| formula | case | functional | remark | bond length O-Si [Å] | bond length O-Hf (to the adsorbate) [Å] |
|---|---|---|---|---|---|
| a-SiO₂ (4.1 OH/nm²) | surface O atom (bonded to Si, and to Hf of the adsorbate; 0.1 Å below the adsorbate-free surface's top heavy atom) beside the adsorbed product of the step O-H* + O-Hf(OMe)3* → (O)2Hf(OMe)2* + MeOH (earlier: Hf(OMe)4 monomer binds at O-H and loses OMe as MeOH), at a coverage of 0.69/nm² | r2SCAN+rVV10 | one small patch, and a learned potential made the glass; the surface is metastable, as it has a lower form; the product may have lower forms | 1.59 | 1.97 |